Crystal, Symmetry, Case, Functional, Remark, Highest Γ-point phonon frequency [cm-1]
ReCr5, Cmmm, -, SevenNet-l3i5 (machine-learned potential), without LO-TO splitting, 292
monoclinic TiFeB2, No. 14, -, PET-OMat-S (machine-learned potential), without LO-TO splitting, 947
cubic TaFe4Au, No. 216, -, PBEsol, without LO-TO splitting, 351
triclinic C2F6Hg2O6S2, No. 2, P = 3 GPa, SevenNet-0+D3(BJ) (machine-learned potential), without LO-TO splitting, 1167
orthorhombic Mo3NP, No. 63, -, PBEsol, without LO-TO splitting, 658
La5Cu4Al, P4/mmm, -, PET-OMat-S (machine-learned potential), without LO-TO splitting, 203
trigonal LiHf2Cl6, No. 162, -, PET-OMat-S (machine-learned potential), without LO-TO splitting, 296
tetragonal BaPbCl4, No. 123, -, LDA, without LO-TO splitting, 218
rhombohedral Cd2Zn3S4Te, No. 160, -, PET-OMAD-S (machine-learned potential), without LO-TO splitting, 330
trigonal Rb2NaCoH6, No. 164, -, SevenNet-0 (machine-learned potential), without LO-TO splitting, 1731
rhombohedral TlRhSe2, No. 166, -, PBEsol, without LO-TO splitting, 225
orthorhombic ZrCr2B4, No. 71, -, MACE-MPA-0 (machine-learned potential), without LO-TO splitting, 827
cubic WCo4Pt, No. 216, -, HSE06, "doubtful: the run may have ended in a false, metastable or unconverged electronic or spin state; without LO-TO splitting", 324
orthorhombic TaWCo3Al3, No. 25, -, r²SCAN, doubtful; without LO-TO splitting, 404
rhombohedral PtNi2Si4, No. 166, -, PBEsol, without LO-TO splitting, 382
SbO2IF8, P21/c, at 8 GPa, LDA, without LO-TO splitting, 746
Pt3AgCu4In4, P3m1, -, PET-OMat-S (machine-learned potential), without LO-TO splitting, 172
rhombohedral CaYSeS, No. 160, -, SevenNet-0 (machine-learned potential), without LO-TO splitting, 235
HfCr2AlC2, P63/mmc, -, PBEsol, without LO-TO splitting, 625
orthorhombic Li2LaNi, No. 63, -, PET-OMat-S (machine-learned potential), doubtful: it relaxed to a cell whose proportions differ from the given one's by over 8%; without LO-TO splitting, 372
tetragonal Mg4FeSTe4, No. 82, -, PET-OMat-S (machine-learned potential), without LO-TO splitting, 302
rhombohedral InAlSb2, No. 160, "(0001) biaxial strain, ε = +1%", r²SCAN, without LO-TO splitting, 309
orthorhombic ZrHf2TaSi4, No. 47, -, PET-OMAD-S (machine-learned potential), without LO-TO splitting, 367
Lu2CuO4, I4/mmm, -, SevenNet-l3i5 (machine-learned potential), without LO-TO splitting, 629
orthorhombic Mo4Cu3, No. 69, -, EAM (force field), doubtful: it relaxed to a cell whose proportions differ from the given one's by over 8%; without LO-TO splitting, 260
CBr2Se4, Pna21, at 1.5 GPa, r2SCAN+D3(BJ), without LO-TO splitting, 904
tetragonal Ta2Ni3, No. 129, -, SevenNet-l3i5 (machine-learned potential), without LO-TO splitting, 268
tetragonal LuBiAl2O6, No. 123, -, SevenNet-l3i5 (machine-learned potential), without LO-TO splitting, 763
monoclinic TiNbSe4, No. 12, -, SevenNet-0 (machine-learned potential), without LO-TO splitting, 282
tetragonal Ni2CuAl, No. 123, -, PBEsol, without LO-TO splitting, 331
monoclinic CdSb2SeSCl2, No. 8, -, PBEsol, without LO-TO splitting, 277
tetragonal Ta4Au, No. 87, -, PBEsol, without LO-TO splitting, 183